First-principles data

compound; case; functional; remark; infrared intensity per cell for polarization perpendicular to the surface [km/mol]
amorphous InGaZnO4 surface carrying 6.9 × 10¹⁴ OH/cm²; "band of the rock of SiH2 bonded to two O (mixed with the skeletal bend at SiH2 bonded to two O; one mode per cell) at the reacting site after the step O-SiH3* + H2O → O-SiH2(OH)* + H2 (earlier: SiH3(NiPr2) binds at O-H and loses NiPr2 as HNiPr2), cell area 1.2 nm²"; PBEsol; "not checked against measurements; one small patch, and a learned potential made the glass; the product may have lower forms"; 33
Ru(0001) with a (2×2) O adlayer at quarter-monolayer coverage in hcp hollows; "band of the antisymmetric N-C stretch of CH3 bonded to N (mixed with the rock of CH3 bonded to N; the higher in wavenumber of 2 such; 2 modes per cell) at the reacting site after the step Hf(NMe2)4 → Hf(NMe2)3* + NMe2*, cell area 1.0 nm²"; PBEsol; "not checked against measurements; the product may have lower forms"; 6.8